Calculated properties

We ran r²SCAN on Sc6Cu6Be14Zn3 in R-3m and found that its average energy of a set of vacancies is 1.75 eV.
We ran HSE on LiBaLaWO6 in No. 4 and found that its calculated E_g (direct) is 4.91 eV, its ρ_calc is 7.04 g/cm^3 and its decomposition energy (negative if stable) is -2 meV atom⁻¹.
We ran GGA-PBEsol on the barium iridium tantalum oxide Ba2IrTaO6 in No. 225 and found that its atomic volume is 13.1 Å^3/atom.
We ran r²SCAN on the (0001) face of manganese silicide Mn5Si3 in No. 193 and found that its electron work function is 3.46 eV.
When the Cd5H2F12 (001) surface in No. 12 is calculated with r²SCAN+D3, the semi-local DFT ionization potential (IP) is 9.83 eV and the CBM depth below vacuum (semi-local functional) is 5.76 eV.
When the lithium bismuth oxide LiBi3O8 in No. 14 is calculated with r²SCAN, the formation enthalpy is -1.03 eV/atom.
We ran r²SCAN on the Ti-Mn compound TiMn in No. 221 (remark: the magnetic order is undecided) and found that its net magnetization is 0.47 Bohr magnetons per atom.
When Hf2O(AsO4)2 in No. 64 is calculated with HSE, the calculated E_g (direct) is 6.12 eV and the calculated band gap with SOC is 6.11 eV.
We ran r²SCAN on the magnesium zinc ruthenium nitride Mg47Zn6RuN36 in No. 174 and found that its atomic volume is 12.4 Å^3/atom.
We ran r²SCAN on the LaAcCoAlO6 (02-21) surface in No. 146 (no spin) (remark: may be polar) and found that its specific surface energy is 1.70 J/m2.
When the Be_Al defect in AlPoI in No. 62 is calculated with r²SCAN+rVV10, the acceptor emission bandwidth at RT is 0.35 eV.
When the Ba-La compound BaLa8 in No. 147 is calculated with r²SCAN+rVV10 (remark: the magnetic order is undecided), the maximum local magnetic moment is 0.14 μB, the μ_0M_s is 0.00 T, the spin polarization ratio at the Fermi energy (absolute value) is 0.00 % and the energetic preference for ferromagnetism over the lowest-lying alternative ordering is 2 meV per magnetic atom.
When Zn4Be2As3N9 in No. 4 is calculated with HSE, the formation enthalpy is -0.19 eV/atom.
When RhTaO4 in Pbcn is calculated with HSEsol, the net magnetization is 0.00 Bohr magnetons per atom.
We ran r²SCAN on CaAcMgPI4 in No. 156 and found that its atomic volume is 37.8 Å^3/atom.
When the V_Mg[0] defect in magnesium ruthenium silicide Mg2RuSi2 in No. 12 (Mg-rich) is calculated with r²SCAN, the energy of formation is 1.84 eV.
When Lu3AlO6 in Cmc21 is calculated with HSE, the calculated E_g (direct) is 5.83 eV and the calculated band gap with SOC is 5.72 eV.
When LiGdHg2Cd12S16 in I-42m is calculated with HSE, the calculated band gap is 2.16 eV.
We ran r²SCAN on the lithium scandium zirconium nitride Li2Sc3Zr5N9 in No. 6 and found that its ρ_calc is 5.24 g/cm^3, its decomposition energy (negative if stable) is 96 meV atom⁻¹, its cohesive energy (E_coh) is 6.35 eV/atom and its DOS at E_F is 0.24 per eV per atom.
When BeAl4B2O10 in No. 14 (compare: mixture) is calculated with LDA against the same mixture, the LDA energy relative to the mixture of competing phases is 10 meV atom⁻¹.
We ran GGA-PBEsol on the sodium scandium zirconium nitride NaScZr2N4 in No. 166 and found that its bulk modulus B_0 is 151 GPa.
When the (031) face of magnesium platinum gold boride Mg3Pt3Au2B in No. 26 is calculated with r²SCAN, the specific surface energy is 1.17 J/m2.
When the Hf-Re-Os-Au compound Hf12Re5Os4Au5 in No. 65 is calculated with r²SCAN, the calculated band gap is 0.00 eV.
We ran RPA, on RPBE's structures on the ordered Hf0.25Zr0.75N (100) surface in No. 221 (sites: 1) and found that its hydrogen adsorption energy in the random phase approximation is -0.38 eV.
When the (1-10) surface of CsZn4Ga5Se12 in P1 is calculated with r²SCAN+rVV10, the specific surface energy is 0.59 J/m2.
We ran r²SCAN on the (101) face of Li-Ni-Sn compound LiNiSn in No. 62 (remark: on (101), nearest to Li and Ni) and found that its H2 dissociation barrier starting from the gas-phase molecule at the r2SCAN level is 0.03 eV.
We ran r²SCAN+rVV10 on the (103) face of magnesium manganese nitride Mg2MnN2 in No. 71 and found that its electron work function is 2.97 eV.
When the (010) face of Na-Ir-Sn compound NaIrSn2 in No. 63 (slab: large) is calculated with RPBE, the RPBE E_ad(CH3) is 0.99 eV.
When the (010) face of copper tungsten oxide Cu2WO4 in No. 60 (on: cation) is calculated with r²SCAN, the cation-site CO adsorption energy is -0.57 eV, the cation-site H2O adsorption energy is -0.59 eV and the adsorption energy difference (CO minus H2O) at a metal or metalloid cation site is 0.02 eV.
We ran r²SCAN+rVV10 on the Si2BC2P (110) surface in No. 36 and found that its specific surface energy is 2.74 J/m2.
We ran r²SCAN+rVV10 on KYTe2 in R-3m and found that its ρ_calc is 4.55 g/cm^3, its decomposition energy (negative if stable) is -161 meV atom⁻¹ and its cohesive energy (E_coh) is 4.23 eV/atom.
When Na2TeO3 in No. 14 is calculated with r²SCAN+rVV10, the ρ_calc is 4.39 g/cm^3, the decomposition energy (negative if stable) is -53 meV atom⁻¹ and the cohesive energy (E_coh) is 3.89 eV/atom.